First-principles data

With HSE06 on r2SCAN geometries, we obtain for an O atom (bonded to 2 In and 1 Ga; 3.75 Å from the defect) at interstitial H (charge -1; as a hydroxyl; nearest metals Ga at 2.5 Å, In at 2.8 Å, Zn at 3.1 Å, Ga at 3.2 Å and Zn at 5.4 Å) in amorphous InGaZnO₄ with a low mass density of 5.24 g cm⁻³ (remark: such values missed their lab check; a learned potential made the glass; it may ionize in a larger cell; metals trap two of the electrons, and in HSE06 such forms are almost never as stable as charge +1; includes a lasting rearrangement of the glass) a ¹⁷O quadrupolar coupling constant C_Q of 4.68 MHz.